First-principles data

With r2SCAN with HSE06 band edges, we obtain for a carbon-for-antimony substitution in Ga$_2$SbP (space group I-42d) a (0/1-) CTL above the VBM of 0.03 eV and a (0/1-) CTL below the CBM of 1.57 eV.
Calculations on a magnesium-for-copper substitution in Cu$_2$Ga$_2$SeS$_3$ (space group C2) with r2SCAN with HSE06 band edges yield a (1+/0) CTL above the VBM of 1.91 eV and a (1+/0) CTL below the CBM of 0.02 eV.
Calculations on a missing tellurium atom in Bi$_2$O$_2$Te (space group I4/mmm) with hybrid DFT (HSE06) (remark: further charges may be stable) yield a (2+/1+) CTL above the VBM of 0.29 eV, a (2+/1+) CTL below the CBM of 0.00 eV, a (1+/0) CTL above the VBM of 0.29 eV and a (1+/0) CTL below the CBM of 0.00 eV.
Calculations on interstitial Ge in Er2Ge2O7 (space group P41212) with hybrid DFT (HSE06) (remark: further charges may be stable; 4f levels left out) yield a (4+/2+) CTL above the VBM of 2.48 eV, a (4+/2+) CTL below the CBM of 3.29 eV, a (2+/0) CTL above the VBM of 3.91 eV and a (2+/0) CTL below the CBM of 1.86 eV.
Calculations on a missing selenium atom in Mg$_2$Cd$_3$Se$_5$ (space group I-4m2) (2c lattice site at (0, 0.5, 0.25) in reduced coordinates) with hybrid DFT (HSE06) yield a (2+/0) CTL above the VBM of 1.31 eV and a (2+/0) CTL below the CBM of 0.95 eV.
With r2SCAN with HSE06 band edges, we obtain for a lanthanum-for-barium substitution in BaGaSnH (space group P3m1) a (1+/0) CTL above the VBM of 0.82 eV and a (1+/0) CTL below the CBM of 0.00 eV.
With hybrid DFT (HSE06), we obtain for an oxygen-for-phosphorus substitution in CdSnAsP (space group I2$_1$2$_1$2$_1$) a (1+/0) CTL above the VBM of 0.75 eV and a (1+/0) CTL below the CBM of 0.00 eV.
With hybrid DFT (HSE06), we obtain for a hafnium-for-zirconium substitution complexed with a chlorine-for-oxygen substitution in monoclinic ZrO$_2$ a (1+/0) CTL above the VBM of 4.85 eV, a (1+/0) CTL below the CBM of 0.35 eV, a (0/1-) CTL above the VBM of 5.10 eV and a (0/1-) CTL below the CBM of 0.10 eV.
With hybrid DFT (HSE06), we obtain for Zr on Nd's site in NdCuS2 (space group P21/c) (remark: further charges may be stable; 4f levels left out) a (1+/0) CTL above the VBM of 1.68 eV and a (1+/0) CTL below the CBM of 0.38 eV.
With hybrid DFT (HSE06), we obtain for zirconium on the tin site in ZrSnS$_3$ (space group Pnma) a (2+/1+) CTL above the VBM of 1.05 eV and a (2+/1+) CTL below the CBM of 0.47 eV.
With r2SCAN with HSE06 band edges, we obtain for the hydrogen self-interstitial in NaYRuH$_6$ (space group F-43m) a (1+/1-) CTL above the VBM of 3.28 eV and a (1+/1-) CTL below the CBM of 0.67 eV.
With hybrid DFT (HSE06), we obtain for a missing silicon atom complexed with a germanium-for-silicon substitution in 4H-SiC (space group P6$_3$mc) (remark: Ge_Si–v_Si(-4) may not be converged; Ge_Si–v_Si can rearrange into a lower defect; at or just beyond a band edge in HSE06) a (3-/4-) CTL above the VBM of 3.14 eV and a (3-/4-) CTL below the CBM of 0.00 eV.